DFT-r2SCAN gives Ga4As2BiP (I-4) a volume of 24 Å³ per atom. DFT-r2SCAN predicts that Pb5S2Se3 (I4/mmm) (+1.5% biaxial strain in the (001) plane) has a volume of 29 Å³ per atom. N12 gives tantalum vanadium germanide (TaVGe) (No. 74) a volume of 15 Å³ per atom. DFT-PBEsol predicts that Na2FrAsS4 (No. 121) (+0.75% equibiaxial strain in (100)) has a volume of 29 Å³ per atom.